Crystal; Case; Functional; Remark; Result
monoclinic ZrO₂; substitutional chlorine impurity at the oxygen site paired with an interstitial hydrogen atom, charge +2, on the O site with 3 Zr at 2.05 to 2.16 Å, atom: Cl with 5 Zr at 2.44 to 3.29 Å and 9 O at 2.64 to 3.08 Å, part of the defect; HSE06 ΔSCF on r2SCAN geometries; such values missed their lab check, which had only other elements; Cl 2p core-level binding energy shift relative to substitutional Cl on the O site in charge state +1 0.27 eV
c-Si; substitutional carbon dopant paired with an interstitial chlorine atom, charge +1, atom: Cl with 3 Si at 2.13 to 2.76 Å, part of the defect; r2SCAN ΔSCF; "such values missed their lab check, which had only other elements; one k-point can split like atoms by about 0.3 eV"; "Cl 2p BE shift referenced to the Cl_i defect with charge +1 0.08 eV; initial-state Cl 2p binding-energy shift with respect to the Cl interstitial with charge +1 0.06 eV; final-state screening term in ΔEB(Cl 2p) relative to Cl_i(q = +1) 0.02 eV"